Computed values

1. one layer of pseudomorphic Re on Ru(0001): r2SCAN+rVV10 (remark: the added element's arrangement is assumed) first moment of the d-projected DOS of top-layer Re, relative to the Fermi level -0.79 eV